Within DFT-r2SCAN, orthorhombic Rh5Ga2As (Pbam) (remark: the crystal is unstable) is found to have an energy change ΔE on giving off solid Ga of 1.26 eV/atom.